Simulation summary

TaNb₆Bi [Pm3̄, #200]
functional: PBEsol
Allen–Dynes logarithmic average frequency: 17.9 meV
λ_L (clean limit): 108 nm
intrinsic coherence length ξ_0: 2357 nm
λ_ep⟨(ħω)²⟩: 147 meV²